First-principles data

Compound & Space group & Theory & Result \\
\hline
Cs3AgGe4 & Pmmn & r²SCAN & E_f -0.27 eV/atom \\
Pd2Tl & P6_3/mmc & r²SCAN & solar absorptance α_s (flat surface) 35 %; localized surface plasmon resonance quality factor −ε_1/ε_2 at 633 nm 0.49; reflectivity R(λ = 633 nm) 60 %; daylight transmittance at a film thickness of 10 nm 32 % \\